First-principles data

monoclinic Cs2TeBr3Cl3 in Cm by HSE12 (remark: without LO-TO splitting) => top optical phonon 266 cm-1
trigonal BaSr2ZnSi2O8 in P-3m1, -0.75% (11-20) biaxial strain by DFT-PBEsol => volume 12.9 Å³/atom